crystal & symmetry & case & functional & remark & result \\
\hline
dissociation of adsorbed SiHF$_2$ into adsorbed SiHF and F on Ni/Si-terminated NiSi(010) (b < a < c setting) & - & - & r2SCAN+rVV10//rev-vdW-DF2 & not checked against measurements & reaction energy with each species adsorbed separately -0.69 eV \\
amorphous InGaZnO_x (In/Ga/Zn molar ratio 1/3/6) & - & Zn atom (bonded to 5 O at 1.97 to 2.43 Å), quenched structure 4, no defects & LAK on r2SCAN geometries & such values missed their lab check; a learned potential made the glass & ⁶⁷Zn quadrupole coupling C_Q (eQV_zz/h) 19.6 MHz \\
the reaction CH3C(CH)NC(CH3)NC(CH2)CH2* + O* → CH3C(C)NC(CH3)NC(CH2)CH2* + OH* on Cu(111) & - & - & r2SCAN+rVV10//rev-vdW-DF2 & the same calculation in rev-vdW-DF2 missed its lab check & activation energy relative to the separately adsorbed reactants 1.33 eV \\
wurtzite GaN & P63mc & interstitial O, charge -2, atom: N with 4 Ga at 1.88 to 2.02 Å, 2.5 Å from the defect & HSE06 ΔSCF on r2SCAN geometries & such values missed their lab check & N 1s core-electron binding energy shift (ΔCEBE) relative to the pristine lattice -1.52 eV \\
clean monoclinic HfO$_2$(001) surface & - & etch step HBr(g) → Br (on 2 Hf) + H (on 1 O) (HBr splitting its H-Br bond, starting over Hf and O), lateral cell area of 1.06 nm² & HSE06-D3(BJ)//r2SCAN+rVV10 & not checked against measurements; other bonds change too; the surface is metastable, as it has a lower form & reaction energy ΔE for the same dissociation step (most stable product found relative to the isolated reactants, possibly bonded differently than in the equation) -3.25 eV \\
H⁻ + TaHCl$_2$⁺ ion-pair channel of gas-phase TaH$_2$Cl$_2$ under electron impact & - & - & ωB97M-V//ωB97X-D3(BJ) & not checked against measurements & thermochemical onset at 0 K 10.08 eV \\
SiO2 on Si0.75Ge0.25(110) strained to Si & - & Si dangling bond (backed by three Si, a centre of the Pb family) with added H near the interface, 1.0 Å into the Si0.75Ge0.25 from interface 1 & r2SCAN & one site in one model; a lower structure may be missing; the same calculation in HSE06 missed its lab check & final-minus-initial energy of the passivation reaction, exchanging atoms with molecular H$_2$, at E$_F$ = E$_v$ + E$_g$/2 of Si$_{0.75}$Ge$_{0.25}$ -1.11 eV \\
Ta$_2$O$_5$ glass & - & one N2 molecule & transition-state theory on PBE0-D3(BJ) on r2SCAN+rVV10 geometries & not checked against measurements; a learned potential made the glass; uncertain by an order of magnitude or more; a real film may be far more permeable; in some cells a lower path may be missing, or what the saddle joins is unconfirmed, or the top is approximate, as no saddle converged & log10 of the permeability coefficient in mol/(m·s·Pa) at infinite dilution and 25 °C, median over 5 simulation cells -65.5; log10 of the permeability coefficient in mol/(m·s·Pa) at infinite dilution and 200 °C, median over 5 simulation cells -47.0; log10 of the permeability coefficient in mol/(m·s·Pa) at infinite dilution and 400 °C, median over 5 simulation cells -37.6 \\